Calculated properties

At the rev-vdW-DF2 level, the band of the Si-O stretch of OH bonded to Si and Y (one mode per cell) at the reacting site after the step Y-O-H* + HfCl4 → Y-O-HfCl3* + HCl (earlier: YCp3 binds at O-H and loses Cp as CpH, then H2O replaces the grafted group's Cp with OH, releasing CpH (twice)) on (101)-oriented alpha-cristobalite SiO$_2$ with 4.9 Q3 Si-OH surface sites per nm² (in-plane cell area of 1.6 nm²) (remark: one OH had gained or lost an atom beforehand, which the equation doesn't show; the product may have lower forms) shows a mean length of the bonds involved in the stretch of 1.658 Å.